Relaxed structures from a DFT study of an O vacancy near the interface of GeO2 on Ge(001)

They can include metastable forms and reference structures, such as a clean host or a free molecule. Learned potentials proposed many of the starting structures, and made any amorphous part.

A periodic cell (Ge124H6O62, charge -2), relaxed in r2SCAN:
192
Lattice="11.3532 0 0 0 11.3532 0 0.4811 -0.3806 28.5721" pbc="T T T"
O 1.315 0.889 0.029
O 5.064 4.646 0.043
Ge 5.223 6.473 0.061
H 4.238 9.423 0.132
O 5.789 0.5 0.593
O 8.586 8.237 0.743
O 3.124 2.737 0.824
H 11.197 5.442 1.197
Ge 7.215 1.369 1.286
Ge 2.057 7.427 1.315
Ge 9.745 9.461 1.309
Ge 10.16 4.294 1.355
Ge 7.396 7.013 1.415
Ge 1.935 1.603 1.529
Ge 4.268 3.945 1.461
Ge 3.897 9.149 1.579
Ge 0.143 2.791 2.745
Ge 2.969 5.597 2.725
Ge 0.171 8.373 2.655
Ge 8.598 11.194 2.65
Ge 5.895 2.754 2.825
Ge 3.054 11.163 2.774
Ge 8.732 5.55 2.88
Ge 5.835 8.315 2.854
Ge 10.078 1.268 4.082
Ge 4.478 1.257 4.197
Ge 1.554 4.189 4.185
Ge 4.408 6.916 4.249
Ge 10.143 7.006 4.206
Ge 1.494 9.858 4.166
Ge 7.18 9.873 4.189
Ge 7.263 4.184 4.256
Ge 3.025 2.746 5.549
Ge 8.688 2.694 5.571
Ge 0.181 5.592 5.643
Ge 2.949 8.399 5.574
Ge 8.676 8.457 5.554
Ge 11.446 11.249 5.598
Ge 5.811 5.535 5.685
Ge 5.858 11.268 5.682
Ge 1.567 1.332 6.962
Ge 10.096 4.136 7.003
Ge 7.263 7.024 6.992
Ge 4.394 9.812 7.008
Ge 7.288 1.327 7.069
Ge 4.402 4.111 7.078
Ge 1.586 6.994 7.067
Ge 10.055 9.838 7.052
Ge 2.975 -0.095 8.39
Ge 0.173 2.734 8.428
Ge 8.668 5.582 8.395
Ge 0.141 8.411 8.45
Ge 5.835 8.41 8.436
Ge 8.674 -0.095 8.497
Ge 5.853 2.726 8.475
Ge 3.005 5.57 8.481
Ge 4.392 1.3 9.843
Ge 7.269 4.187 9.846
Ge 1.587 9.837 9.834
Ge 10.125 1.325 9.883
Ge 1.572 4.142 9.888
Ge 4.442 6.99 9.886
Ge 10.068 6.978 9.858
Ge 7.232 9.831 9.892
Ge 0.198 -0.12 11.277
Ge 5.771 -0.112 11.284
Ge 3.012 2.72 11.299
Ge 8.711 2.8 11.251
Ge 5.852 5.56 11.3
Ge 11.49 5.569 11.283
Ge 3.019 8.446 11.265
Ge 8.657 8.394 11.296
Ge 7.204 1.4 12.57
Ge 1.584 7.014 12.641
Ge 1.625 1.262 12.724
Ge 4.42 4.157 12.733
Ge 7.236 6.977 12.736
Ge 10.126 9.813 12.678
Ge 10.105 4.167 12.756
Ge 4.382 9.841 12.777
Ge 8.627 -0.03 13.885
Ge 5.852 2.728 14.141
Ge 11.572 2.691 14.093
Ge 2.965 5.607 14.088
Ge 11.578 8.392 14.133
Ge 8.681 5.61 14.172
Ge 5.786 8.378 14.155
Ge 2.992 -0.109 14.28
Ge 7.322 9.868 15.321
Ge 10.065 1.247 15.376
Ge 1.631 4.123 15.504
Ge 7.26 4.169 15.571
Ge 4.276 7.024 15.622
Ge 10.18 6.97 15.582
Ge 4.526 1.271 15.654
Ge 1.555 9.782 15.733
Ge 9.172 8.956 16.587
Ge 10.894 10.776 16.742
Ge 8.944 2.877 16.787
Ge 6.028 -0.221 16.905
Ge 3.347 3.042 16.921
Ge 11.354 5.265 16.905
Ge 5.644 5.464 16.888
O 10.102 4.085 17.326
Ge 2.95 8.398 17.279
O 4.495 4.263 17.545
H 6.904 0.62 17.832
O 6.404 6.432 18.186
O 8.406 8.847 18.202
O 8.469 2.144 18.341
H 0.578 5.618 18.257
O 10.809 0.173 18.371
O 2.55 2.451 18.396
Ge 4.7 9.723 18.385
O 2.1 7.424 18.583
O 10.683 7.502 19.346
O 3.955 11.078 19.258
O 6.751 3.893 19.565
O 5.511 8.741 19.637
Ge 9.206 8.409 19.689
O 1.116 9.739 19.672
Ge 8.257 3.007 19.836
Ge 6.366 7.221 19.752
Ge 0.97 8.001 19.804
Ge 11.093 10.798 19.925
Ge 2.628 2.952 20.066
O 9.645 3.997 20.182
O 3.857 4.166 20.305
O 1.133 3.748 20.446
O 7.966 7.47 20.464
O 9.732 9.854 20.538
Ge 5.521 4.399 20.725
Ge 3.985 0.219 20.922
O 5.653 6.128 20.936
O 11.542 0.724 20.985
O 2.893 1.565 21.088
O 8.053 1.907 21.177
O 5.62 0.702 21.312
Ge 10.978 3.89 21.306
O 1.272 7.591 21.472
O 3.505 10.218 21.897
Ge 6.581 1.903 22.133
O 10.918 5.439 22.055
O 5.894 3.519 22.191
O 5.672 8.396 22.544
O 10.711 2.747 22.586
Ge 11.277 1.099 22.676
Ge 0.447 6.734 22.78
Ge 4.43 9.485 23.184
O 10.084 0.003 23.255
O 10.457 7.576 23.566
O 1.33 0.989 23.703
O 3.431 2.828 23.696
O 7.721 6.432 23.66
O 6.978 1.522 23.767
Ge 6.128 7.176 23.753
O 1.732 6.247 23.861
O 4.685 6.14 23.954
H 3.948 3.533 24.104
O 3.235 8.619 24.116
O 5.047 10.839 24.1
Ge 9.253 6.747 24.58
Ge 3.2 6.926 24.566
O 7.957 10.343 24.569
Ge 6.585 0.067 24.658
Ge 2.096 2.246 24.663
Ge 9.545 -0.288 24.908
O 0.969 3.551 24.884
O 10.06 5.277 25.067
O 6.052 8.274 25.126
O 10.509 9.773 25.54
H 9.507 0.96 25.766
Ge 11.193 4.286 26.003
O 8.749 7.695 25.964
O 2.743 1.553 26.126
O 6.478 0.599 26.314
O 3.102 6.665 26.29
O 1.693 10.215 26.445
Ge 7.087 7.945 26.498
O 10.271 3.028 26.759
O 0.495 7.726 26.851
Ge 11.543 9.44 26.89
O 6.529 6.394 27.041
Ge 2.653 0.134 27.135
O 0.85 5.096 27.196
O 4.215 10.731 27.359
Ge 1.731 6.609 27.45
O 6.864 9.347 27.524
Ge 5.945 10.866 27.577
Ge 8.937 3.412 28.011
O 10.827 9.906 28.412
O 8.604 1.654 28.519

A periodic cell (Ge124H6O62, charge +1, net moment 1 μB), relaxed in r2SCAN:
192
Lattice="11.3532 0 0 0 11.3532 0 0.4811 -0.3806 28.5721" pbc="T T T"
O 5.054 4.709 0.049
Ge 5.386 6.475 0.086
H 4.361 9.342 0.095
O 5.819 0.501 0.585
O 3.114 2.784 0.785
O 8.535 8.261 0.795
H 11.115 5.476 1.031
Ge 7.214 1.351 1.299
Ge 2.064 7.425 1.25
Ge 9.759 9.485 1.266
Ge 1.929 1.622 1.441
Ge 4.255 3.963 1.46
Ge 10.166 4.372 1.51
Ge 3.867 9.181 1.512
Ge 7.372 7.193 1.653
Ge 0.191 8.39 2.621
Ge 2.962 5.619 2.725
Ge 3.03 11.189 2.731
Ge 8.623 11.204 2.65
Ge 0.167 2.768 2.756
Ge 5.889 2.757 2.81
Ge 5.73 8.452 2.94
Ge 8.671 5.594 2.959
Ge 10.069 1.279 4.089
Ge 1.496 9.873 4.138
Ge 4.466 1.263 4.166
Ge 1.552 4.213 4.181
Ge 10.165 7.061 4.207
Ge 7.202 9.926 4.21
Ge 7.219 4.165 4.283
Ge 4.394 6.917 4.262
Ge 3.008 2.742 5.547
Ge 8.682 2.704 5.589
Ge 0.165 5.604 5.648
Ge 2.939 8.426 5.578
Ge 8.667 8.473 5.575
Ge 0.099 11.263 5.595
Ge 5.837 -0.058 5.693
Ge 5.8 5.55 5.707
Ge 1.562 1.336 6.965
Ge 10.089 4.147 7.009
Ge 7.261 7.03 7.002
Ge 4.391 9.823 7.01
Ge 10.062 9.852 7.047
Ge 7.279 1.335 7.074
Ge 4.388 4.115 7.071
Ge 1.582 7.008 7.058
Ge 2.97 -0.086 8.403
Ge 0.164 2.74 8.433
Ge 8.666 5.59 8.409
Ge 5.83 8.419 8.443
Ge 8.667 -0.092 8.502
Ge 5.838 2.733 8.484
Ge 2.987 5.571 8.482
Ge 11.491 8.421 8.456
Ge 4.387 1.303 9.849
Ge 7.261 4.194 9.845
Ge 1.583 9.841 9.835
Ge 10.118 1.328 9.881
Ge 1.564 4.141 9.889
Ge 4.434 6.994 9.877
Ge 10.068 6.985 9.86
Ge 7.229 9.832 9.893
Ge 5.769 -0.11 11.291
Ge 11.542 -0.118 11.283
Ge 3.004 2.722 11.309
Ge 8.696 2.797 11.255
Ge 5.839 5.562 11.303
Ge 11.486 5.571 11.288
Ge 3.011 8.443 11.27
Ge 8.655 8.397 11.303
Ge 7.198 1.397 12.576
Ge 1.583 7.009 12.641
Ge 1.62 1.259 12.723
Ge 4.416 4.155 12.736
Ge 10.097 4.166 12.748
Ge 7.23 6.98 12.73
Ge 10.125 9.81 12.682
Ge 4.378 9.84 12.773
Ge 8.622 -0.034 13.894
Ge 11.564 2.691 14.096
Ge 2.963 5.605 14.097
Ge 11.579 8.386 14.134
Ge 5.846 2.725 14.152
Ge 8.672 5.606 14.172
Ge 5.78 8.375 14.159
Ge 2.986 -0.113 14.284
Ge 7.309 9.868 15.323
Ge 10.059 1.247 15.372
Ge 1.623 4.123 15.502
Ge 7.252 4.17 15.571
Ge 4.273 7.025 15.621
Ge 10.175 6.968 15.572
Ge 4.52 1.265 15.657
Ge 1.553 9.777 15.729
Ge 9.161 8.948 16.585
Ge 10.886 10.769 16.733
Ge 8.935 2.874 16.789
Ge 6.023 -0.223 16.916
Ge 3.334 3.035 16.927
Ge 11.347 5.264 16.909
Ge 5.637 5.464 16.9
O 10.092 4.087 17.309
Ge 2.955 8.402 17.283
O 4.485 4.259 17.528
H 6.909 0.631 17.819
O 6.378 6.437 18.192
O 8.407 8.821 18.195
O 8.456 2.147 18.335
H 0.571 5.612 18.259
O 10.808 0.157 18.356
O 2.54 2.449 18.395
Ge 4.705 9.719 18.407
O 2.091 7.41 18.549
O 10.684 7.477 19.345
O 3.958 11.081 19.259
O 6.743 3.898 19.566
Ge 9.207 8.387 19.687
O 5.507 8.735 19.657
O 1.119 9.718 19.659
Ge 8.249 3.014 19.832
Ge 6.361 7.212 19.768
Ge 0.972 7.981 19.786
Ge 11.093 10.775 19.909
Ge 2.623 2.955 20.067
O 9.641 4.001 20.168
O 3.856 4.167 20.297
O 1.129 3.76 20.439
O 7.966 7.455 20.466
O 9.735 9.835 20.526
Ge 5.515 4.396 20.735
Ge 3.98 0.223 20.923
O 11.536 0.709 20.961
O 5.656 6.124 20.96
O 2.88 1.562 21.083
O 8.052 1.904 21.164
O 5.614 0.676 21.347
Ge 10.971 3.883 21.293
O 1.304 7.546 21.446
O 3.505 10.221 21.903
Ge 6.585 1.897 22.122
O 10.907 5.41 22.093
O 5.885 3.505 22.197
Ge 11.234 1.079 22.641
O 10.707 2.736 22.573
O 5.705 8.409 22.573
Ge 0.473 6.71 22.754
O 10.011 0.004 23.209
Ge 4.434 9.484 23.178
O 3.394 2.79 23.634
O 10.502 7.562 23.572
O 1.263 0.939 23.707
O 7.739 6.426 23.676
Ge 6.139 7.157 23.749
O 7 1.501 23.755
O 4.699 6.115 23.939
O 1.733 6.223 23.873
H 3.919 3.492 24.039
O 3.24 8.601 24.099
O 5.038 10.799 24.165
Ge 3.216 6.91 24.531
Ge 6.582 0.066 24.648
Ge 2.079 2.197 24.608
Ge 9.282 6.748 24.556
O 7.941 10.313 24.63
Ge 9.539 -0.296 24.871
O 0.965 3.512 24.884
O 10.026 5.267 25.134
O 6.029 8.184 25.182
O 10.591 9.807 25.464
H 9.506 0.939 25.745
O 8.812 7.74 25.935
Ge 11.23 4.306 25.975
O 2.758 1.488 26.055
O 6.465 0.625 26.306
O 3.118 6.677 26.273
Ge 7.165 7.986 26.479
O 1.766 10.087 26.521
O 10.317 3.039 26.79
Ge 11.54 9.416 26.847
O 11.795 7.691 26.889
Ge 2.659 0.104 27.096
O 6.735 6.414 27.148
O 0.883 5.077 27.198
Ge 1.742 6.611 27.395
O 6.88 9.361 27.527
O 4.217 10.761 27.476
Ge 5.957 10.882 27.555
Ge 9.197 3.31 28.155
O 10.755 9.903 28.343
O 1.758 0.564 28.529
O 8.622 1.65 28.523

A periodic cell (Ge124H6O62, charge +2), relaxed in r2SCAN:
192
Lattice="11.3532 0 0 0 11.3532 0 0.4811 -0.3806 28.5721" pbc="T T T"
Ge 5.302 6.496 0.005
O 5.153 4.696 0.096
H 4.336 9.327 0.059
O 5.851 0.395 0.593
O 8.567 8.283 0.744
O 3.16 2.788 0.78
H 11.187 5.33 0.905
Ge 2.079 7.381 1.22
Ge 9.798 9.478 1.249
Ge 7.163 1.284 1.372
Ge 1.985 1.604 1.396
Ge 4.303 3.96 1.468
Ge 7.359 7.183 1.497
Ge 3.884 9.129 1.484
Ge 10.319 4.373 1.719
Ge 0.212 8.363 2.606
Ge 2.988 5.6 2.725
Ge 3.051 11.149 2.696
Ge 8.662 11.173 2.663
Ge 0.277 2.682 2.849
Ge 5.872 2.726 2.853
Ge 8.625 5.641 2.932
Ge 5.759 8.408 2.902
Ge 10.087 1.243 4.125
Ge 1.517 9.85 4.121
Ge 4.452 1.222 4.178
Ge 1.618 4.2 4.226
Ge 10.191 7.039 4.202
Ge 7.213 9.887 4.192
Ge 7.25 4.132 4.279
Ge 4.422 6.905 4.252
Ge 3.038 2.712 5.586
Ge 8.706 2.689 5.607
Ge 2.961 8.414 5.575
Ge 8.678 8.443 5.573
Ge 0.125 11.224 5.61
Ge 5.824 5.529 5.702
Ge 0.186 5.588 5.658
Ge 5.85 11.261 5.689
Ge 1.576 1.309 6.983
Ge 10.114 4.131 7.022
Ge 7.279 7.005 7.007
Ge 4.409 9.8 7.018
Ge 10.081 9.817 7.05
Ge 7.293 1.306 7.071
Ge 4.424 4.094 7.082
Ge 1.61 6.993 7.06
Ge 2.99 -0.105 8.418
Ge 0.181 2.72 8.449
Ge 8.688 5.573 8.421
Ge 5.865 2.712 8.497
Ge 3.012 5.554 8.487
Ge 0.16 8.4 8.467
Ge 5.848 8.396 8.452
Ge 8.685 11.238 8.503
Ge 1.602 9.823 9.848
Ge 4.408 1.287 9.859
Ge 10.134 1.305 9.887
Ge 1.587 4.124 9.894
Ge 7.285 4.176 9.856
Ge 4.453 6.974 9.888
Ge 10.092 6.967 9.87
Ge 7.248 9.812 9.896
Ge 0.204 -0.132 11.297
Ge 5.79 -0.126 11.3
Ge 3.022 2.71 11.322
Ge 8.718 2.781 11.268
Ge 5.86 5.545 11.317
Ge 11.511 5.555 11.301
Ge 3.03 8.424 11.284
Ge 8.675 8.383 11.312
Ge 7.217 1.385 12.583
Ge 1.635 1.249 12.733
Ge 4.434 4.143 12.748
Ge 1.603 6.994 12.66
Ge 7.249 6.968 12.738
Ge 10.141 9.795 12.693
Ge 10.119 4.153 12.758
Ge 4.397 9.826 12.779
Ge 8.634 -0.047 13.907
Ge 11.583 2.684 14.117
Ge 2.985 5.592 14.123
Ge 5.87 2.717 14.163
Ge 8.693 5.597 14.184
Ge 0.24 8.374 14.15
Ge 5.801 8.365 14.171
Ge 3.004 -0.122 14.288
Ge 7.319 9.862 15.34
Ge 10.065 1.244 15.379
Ge 1.636 4.117 15.528
Ge 7.267 4.171 15.582
Ge 4.293 7.028 15.638
Ge 10.185 6.962 15.591
Ge 4.542 1.252 15.654
Ge 1.563 9.781 15.73
Ge 9.174 8.949 16.605
Ge 10.898 10.778 16.744
Ge 8.94 2.866 16.808
Ge 3.365 3.018 16.931
Ge 11.354 5.258 16.936
Ge 5.658 5.468 16.928
Ge 6.032 11.125 16.936
O 10.114 4.062 17.319
Ge 2.963 8.413 17.284
O 4.511 4.245 17.525
H 6.92 0.634 17.828
O 8.411 8.835 18.21
H 0.564 5.61 18.29
O 6.393 6.405 18.25
O 10.816 0.193 18.354
O 8.428 2.151 18.35
O 2.636 2.397 18.418
Ge 4.699 9.727 18.428
O 2.089 7.417 18.533
O 10.69 7.51 19.35
O 3.94 11.084 19.285
O 6.711 3.88 19.615
O 1.131 9.746 19.61
Ge 9.219 8.424 19.706
O 5.486 8.72 19.667
Ge 8.233 3.019 19.848
Ge 6.376 7.221 19.806
Ge 0.984 8.011 19.771
Ge 11.119 10.809 19.904
Ge 2.658 2.999 20.057
O 9.63 4.001 20.153
O 1.115 3.743 20.324
O 3.826 4.282 20.281
O 7.976 7.505 20.497
O 9.759 9.878 20.53
Ge 5.486 4.41 20.768
Ge 3.989 0.242 20.941
O 11.602 0.73 20.959
O 5.722 6.127 21.035
O 3.022 1.684 21.154
O 8.054 1.943 21.213
Ge 10.996 3.921 21.235
O 5.651 0.593 21.375
O 1.334 7.615 21.437
O 10.929 5.488 21.942
O 3.437 10.287 21.946
Ge 6.567 1.871 22.126
O 5.725 3.419 22.202
O 5.639 8.457 22.522
Ge 11.299 1.134 22.631
O 10.821 2.811 22.564
Ge 0.438 6.774 22.698
O 10.06 0.083 23.214
Ge 4.374 9.502 23.188
O 10.422 7.651 23.415
O 7.686 6.443 23.551
Ge 6.077 7.16 23.642
O 1.362 1.004 23.651
O 6.943 1.513 23.779
H 3.764 3.336 23.79
O 4.645 6.115 23.841
O 1.622 6.265 23.887
O 2.845 3.554 23.996
O 3.198 8.583 24.093
O 5.011 10.783 24.207
Ge 9.224 6.808 24.399
Ge 3.168 6.874 24.478
Ge 6.571 0.048 24.644
O 7.954 10.327 24.564
Ge 1.918 2.275 24.723
Ge 9.535 -0.267 24.846
O 10.118 5.341 24.823
O 6.003 8.153 25.108
O 0.438 2.977 25.345
O 10.561 9.832 25.48
H 9.459 0.955 25.742
O 8.782 7.701 25.847
O 2.9 1.47 25.932
Ge 11.019 4.404 25.965
O 3.091 6.638 26.228
O 6.494 0.574 26.318
Ge 7.131 7.928 26.402
O 1.762 10.153 26.481
Ge 11.555 9.462 26.837
O 9.677 3.607 26.858
O 11.799 7.736 26.898
Ge 2.693 0.151 27.045
O 0.794 5.101 27.114
O 6.727 6.363 27.088
Ge 1.722 6.608 27.348
O 6.845 9.288 27.477
O 4.211 10.787 27.524
Ge 5.961 10.826 27.545
O 1.762 0.696 28.441
O 10.806 9.954 28.357
O 8.434 1.75 28.541
Ge 9.612 3.001 28.452

A periodic cell (Ge124H6O62, charge +2), relaxed in r2SCAN:
192
Lattice="11.3532 0 0 0 11.3532 0 0.4811 -0.3806 28.5721" pbc="T T T"
H 4.359 9.202 0.038
O 5.082 4.816 0.121
O 5.849 0.389 0.619
O 3.196 2.831 0.812
O 8.598 8.228 0.775
H 11.078 5.466 0.974
Ge 2.001 7.405 1.226
Ge 7.16 1.366 1.315
Ge 9.775 9.482 1.265
Ge 1.968 1.663 1.365
Ge 4.306 4.03 1.504
Ge 10.124 4.379 1.476
Ge 3.839 9.143 1.455
Ge 7.431 7.135 1.621
Ge 0.194 8.383 2.64
Ge 8.631 11.218 2.625
Ge 0.164 2.774 2.692
Ge 2.945 5.65 2.728
Ge 3.038 11.176 2.661
Ge 5.725 8.38 2.844
Ge 5.891 2.767 2.87
Ge 8.736 5.627 3.025
Ge 4.457 1.24 4.148
Ge 10.092 1.28 4.059
Ge 1.548 4.198 4.145
Ge 1.523 9.876 4.115
Ge 7.195 9.884 4.131
Ge 7.267 4.176 4.299
Ge 4.407 6.914 4.256
Ge 10.21 7.059 4.257
Ge 3.006 2.73 5.532
Ge 8.722 2.694 5.596
Ge 2.964 8.427 5.572
Ge 8.674 8.477 5.57
Ge 0.122 11.259 5.576
Ge 5.815 5.547 5.709
Ge 0.212 5.592 5.674
Ge 5.854 11.258 5.655
Ge 1.569 1.331 6.96
Ge 7.29 1.316 7.041
Ge 10.117 4.144 7.015
Ge 7.276 7.031 6.997
Ge 4.409 9.82 7.004
Ge 10.071 9.862 7.029
Ge 4.396 4.106 7.053
Ge 1.616 7.009 7.061
Ge 2.986 -0.088 8.405
Ge 8.684 5.59 8.417
Ge 8.684 -0.092 8.504
Ge 0.188 2.734 8.451
Ge 5.854 2.722 8.47
Ge 3.017 5.568 8.492
Ge 0.151 8.423 8.453
Ge 5.847 8.418 8.452
Ge 4.402 1.304 9.845
Ge 7.273 4.185 9.837
Ge 1.597 9.841 9.833
Ge 10.132 1.327 9.884
Ge 1.586 4.144 9.893
Ge 4.456 6.992 9.883
Ge 10.088 6.989 9.858
Ge 7.248 9.834 9.891
Ge 0.205 -0.118 11.299
Ge 5.786 -0.108 11.3
Ge 3.025 2.723 11.325
Ge 8.712 2.799 11.268
Ge 5.864 5.561 11.318
Ge 11.509 5.576 11.304
Ge 3.026 8.44 11.284
Ge 8.675 8.399 11.316
Ge 7.22 1.394 12.581
Ge 1.637 1.261 12.732
Ge 4.439 4.155 12.746
Ge 1.606 7.009 12.66
Ge 7.252 6.982 12.739
Ge 10.149 9.804 12.694
Ge 10.117 4.17 12.754
Ge 4.395 9.84 12.775
Ge 8.637 -0.038 13.915
Ge 11.583 2.701 14.123
Ge 2.989 5.602 14.131
Ge 5.875 2.726 14.169
Ge 8.699 5.612 14.196
Ge 0.248 8.386 14.162
Ge 5.8 8.376 14.177
Ge 3.005 -0.111 14.297
Ge 7.324 9.867 15.345
Ge 10.072 1.252 15.381
Ge 1.64 4.127 15.535
Ge 7.272 4.18 15.583
Ge 4.295 7.04 15.642
Ge 10.193 6.973 15.6
Ge 4.551 1.258 15.656
Ge 1.573 9.791 15.741
Ge 9.178 8.959 16.619
Ge 8.942 2.87 16.822
Ge 10.903 10.789 16.758
Ge 6.04 -0.224 16.946
Ge 3.372 3.022 16.942
Ge 5.667 5.478 16.937
Ge 11.361 5.269 16.953
O 10.118 4.071 17.308
Ge 2.974 8.421 17.304
O 4.517 4.256 17.523
H 6.934 0.643 17.828
O 6.402 6.422 18.246
O 8.419 8.844 18.223
H 0.565 5.606 18.314
O 10.818 0.2 18.364
O 8.441 2.153 18.362
O 2.656 2.385 18.422
Ge 4.721 9.724 18.448
O 2.093 7.425 18.54
O 10.705 7.524 19.343
O 3.97 11.084 19.297
O 6.746 3.888 19.629
O 1.138 9.758 19.607
Ge 9.232 8.426 19.717
O 5.509 8.72 19.686
Ge 6.391 7.214 19.82
Ge 0.994 8.024 19.788
Ge 8.263 3.02 19.869
Ge 11.127 10.819 19.918
Ge 2.682 2.977 20.07
O 9.668 3.993 20.148
O 1.145 3.732 20.324
O 3.86 4.252 20.277
O 7.996 7.491 20.499
O 9.767 9.882 20.54
Ge 5.512 4.399 20.783
Ge 4.026 0.228 20.96
O 11.603 0.748 20.96
O 5.722 6.12 21.03
O 3.042 1.658 21.16
O 8.086 1.945 21.233
Ge 11.029 3.928 21.242
O 5.688 0.601 21.372
O 1.35 7.644 21.45
O 10.971 5.513 21.906
O 3.501 10.247 21.942
Ge 6.6 1.866 22.151
O 5.761 3.417 22.219
Ge 11.341 1.15 22.645
O 10.849 2.825 22.57
O 5.716 8.436 22.588
Ge 0.482 6.769 22.716
O 10.105 0.11 23.244
Ge 4.425 9.477 23.205
O 10.48 7.651 23.449
O 1.445 0.999 23.598
O 7.752 6.443 23.622
Ge 6.146 7.162 23.739
O 6.959 1.507 23.805
H 3.915 3.281 23.818
O 1.702 6.227 23.849
O 4.717 6.112 23.907
O 2.991 3.501 23.989
O 3.248 8.563 24.11
O 5.056 10.772 24.206
Ge 9.305 6.797 24.457
Ge 3.214 6.854 24.505
O 8.009 10.325 24.564
Ge 6.615 0.025 24.663
Ge 2.023 2.242 24.697
O 10.226 5.344 24.827
Ge 9.579 -0.246 24.878
O 6.081 8.147 25.206
O 0.55 2.974 25.261
O 10.612 9.843 25.484
H 9.49 0.963 25.786
O 2.981 1.381 25.889
O 8.864 7.671 25.924
Ge 11.062 4.318 25.969
O 3.088 6.63 26.246
O 6.537 0.531 26.341
Ge 7.213 7.892 26.494
O 1.811 10.071 26.527
O 9.76 3.44 26.747
Ge 11.576 9.423 26.846
O 11.782 7.691 26.878
Ge 2.751 0.088 27.028
O 0.823 5.045 27.121
O 6.734 6.317 27.103
Ge 1.706 6.568 27.341
O 4.263 10.707 27.506
O 6.935 9.263 27.557
Ge 6.009 10.783 27.574
Ge 8.973 3.49 28.303
O 1.835 0.691 28.404
Ge 7.126 5.245 28.441
O 10.83 9.907 28.369
O 8.391 1.821 28.524
